* CoFeLi2O4 (space group P2/m): PBEsol shortest distance from Co to another atom 1.924 Å